Computed values

* Ba4Bi2P [C2/m]: r²SCAN+rVV10 n(Ba 5p) per atom summed over filled states 6.0, occupied Ba 5p band center relative to the valence band maximum -13.97 eV, n(Bi 6s) per atom summed over filled states 1.9, occupied Bi 6s band center relative to the valence band maximum -10.08 eV, n(Bi 6p) per atom summed over filled states 4.6, occupied Bi 6p band center relative to the valence band maximum -1.57 eV
* Li4Tb3DyTe8 [R-3m, rhombohedral]: r²SCAN+rVV10 heat of formation -1.53 eV/atom